Compound	System	Method	Remark	Isotropic ³¹P hyperfine coupling a [MHz]	Axial ³¹P hyperfine coupling b (A∥ = a + 2b) [MHz]
gallium(III) phosphide	complex formed by a P monovacancy and N on the P site, charge 0, spin 1/2, about C1 symmetry, nucleus: P with 4 Ga at 2.35 to 2.45 Å, 2.45 Å from the atom with the most spin	DD-PBE0 on HSE06 geometries	this charge is never the stable one; the isotropic part lacks core polarization	149	18.1